CaPdZn2Ge (No. 44) by PBEsol => E_f -0.47 eV/atom
BaSrPd2P2 (P-3m1) by r2SCAN+SOC => E_f -1.10 eV/atom
BaSrNH (No. 8) by optB88-vdW (remark: doubtful: it includes the strain energy of another functional's geometry) => E_f -0.75 eV/atom
Zr2Ge (No. 139) by r2SCAN+rVV10 => E_f -0.78 eV/atom
YCuS2 (No. 156) by r²SCAN => E_f -1.62 eV/atom
ordered Zr0.5Ti0.5Te2 (No. 12), 2D form, 1 layer thick by r2SCAN+D3(BJ) => E_f -0.83 eV/atom
ordered Ta0.25Nb1.75N3 (No. 6) by r2SCAN+SOC (remark: doubtful: it includes the strain energy of another functional's geometry) => E_f -1.14 eV/atom
AgCo4MnSe8 (No. 216) by r²SCAN => E_f -0.41 eV/atom
Sc4TaS2 (Cmcm) by rev-vdW-DF2 (remark: doubtful: it includes the strain energy of another functional's geometry) => E_f -0.95 eV/atom
PtSe (P42/m) by PBEsol => E_f -0.28 eV/atom
AlCu (No. 11) by PBEsol => E_f -0.19 eV/atom [experiment: AlCu (C2/m): formation enthalpy -9.8 kcal/mol, or -0.212 eV/atom (298 K)]
Zr4SnPN2 (No. 187) by r2SCAN+rVV10 => E_f -1.50 eV/atom
Ba2Rh (No. 164) by HSE06 (remark: doubtful: it includes the strain energy of another functional's geometry) => E_f -0.25 eV/atom
CsAuC2 (P4/mmm) by PBEsol => E_f 0.24 eV/atom
TiIrPt (No. 194) by vdW-DF3-opt2 (remark: doubtful: it includes the strain energy of another functional's geometry) => E_f -0.78 eV/atom
Bi4Sb2SeTe8 (No. 8) by SevenNet-0+D3(BJ) (machine-learned potential) => E_f -0.23 eV/atom